Simulation summary

- KAgSe₂ [Imma]: r2SCAN+rVV10 net spin moment 0.00 μ_B/atom
- Pb₃Cu₂O₄ [Im-3m]: r2SCAN+U net spin moment 0.00 μ_B/atom
- Rb₃Cu₅O₄ [P-1]: r²SCAN net spin moment 0.00 μ_B/atom
- NiMn₂N₃ [Immm]: r²SCAN net spin moment 0.00 μ_B/atom
- ZnSiAs₂ [R3m]: r2SCAN+rVV10 net spin moment 0.00 μ_B/atom
- TiGeVO₆ [Pna2₁]: r2SCAN+U (remark: the magnetic order is undecided) net spin moment 0.11 μ_B/atom
- CsHoCoSe3 [Cmcm]: r2SCAN+rVV10 (remark: 4f moments left out) net spin moment 0.00 μ_B/atom
- ilmenite ZnSnO₃: r2SCAN+rVV10 net spin moment 0.00 μ_B/atom
- BaTi₄O₉ [Pmmn]: r²SCAN net spin moment 0.00 μ_B/atom
- GaWN₃ [Cc]: r²SCAN net spin moment 0.00 μ_B/atom
- HgCdSnS₄ [I-4]: r2SCAN+rVV10 net spin moment 0.00 μ_B/atom
- Ta₃GaC [Cmcm]: r²SCAN net spin moment 0.00 μ_B/atom
- Sr₆YGa(BO₃)₆ [R-3]: r²SCAN net spin moment 0.00 μ_B/atom
- L21 Fe₂MnSi: r²SCAN net spin moment 0.00 μ_B/atom [measured: saturation moment per atom 0.44 μB (L21, spontaneous magnetisation at 4.2 or 5 K)]
- Rb₄CuCdSnSb [Pmma]: r²SCAN net spin moment 0.00 μ_B/atom
- Ni7GeO12 [C2]: r2SCAN+U net spin moment 0.00 μ_B/atom
- Cs2CaSnF6 [Fm-3m]: HSE06+D3 net spin moment 0.00 μ_B/atom
- NaBa₂Cu₃S₅ [C2/m]: r²SCAN net spin moment 0.00 μ_B/atom
- CaRe₄Si₂ [P4₂/mnm]: r²SCAN net spin moment 0.00 μ_B/atom
- Li₄B₃C₅ [P6₃/mmc]: r²SCAN net spin moment 0.00 μ_B/atom
- Hf₂TiO₆ [P4₂/mnm]: r²SCAN net spin moment 0.00 μ_B/atom
- LiAl₂VN₄ [P2/m]: r²SCAN net spin moment 0.00 μ_B/atom
- AuI [F-43m]: r2SCAN+rVV10 net spin moment 0.00 μ_B/atom
- LiZnGaGeP₂S₂ [P-4]: HSE06 net spin moment 0.00 μ_B/atom